Computed values

formula & case & functional & remark & result \\
\hline
dissociation of an isolated GeFBr molecule into GeBr and F⁻ upon capture of a free electron & - & PBE0-D3(BJ)//ωB97X-D3(BJ) & not checked against measurements & thermochemical threshold energy at 0 K 2.02 eV \\
amorphous InGaZnO4 (cooled at 3 K/ps) & Zn atom (bonded to 4 O; 3.32 Å from the defect) at interstitial H (charge -1; as H on metal; nearest metals Zn at 1.6 Å, Zn at 1.7 Å, Ga at 2.7 Å, In at 2.9 Å and In at 3.3 Å) & LAK on r2SCAN geometries & such values missed their lab check; a learned potential made the glass; usually not the lowest form at this charge & quadrupole coupling C_Q of ⁶⁷Zn -31.0 MHz \\